[DFT (r2SCAN)] MgInCr₄Se₈(1 1 0) surface [#216], outermost layer half a plane of Se, subsurface MgInCr₂Se₄, 2 Se and Cr: work function Φ = 5.15 eV
[r2SCAN+rVV10] Ta2Se3S [P-6m2], (0001) surface, ending in Se over Ta, Se and S: work function Φ = 5.51 eV
[DFT (r2SCAN)] Y₃Pd₄(145̄0) surface [#148], outermost layer YPd, subsurface YPd₂: work function Φ = 3.52 eV
[DFT (r2SCAN)] ScZr₉O₂₀(0 1 2) surface [#1], outermost layer ScZr₄O₁₀, subsurface Zr₅O₁₀: work function Φ = 5.65 eV
[DFT (r2SCAN)] Y₂Co₃Ni(011̄2) surface [#166], outermost layer 2 Co, subsurface Y: work function Φ = 3.71 eV
[DFT (r2SCAN)] Sc₃IrC₄(1 0 0) surface [#71], outermost layer Sc₃IrC₄, subsurface Sc₃IrC₄: work function Φ = 3.84 eV
[DFT (r2SCAN)] CuSnIrS4 [Imma], (100) surface, ending in S over CuIrS2: work function Φ = 6.03 eV
[DFT (r2SCAN)] Y₂AgAu₃Al₄(0 0 1) surface [#115], outermost layer half a plane of AgAu, subsurface Al: work function Φ = 4.12 eV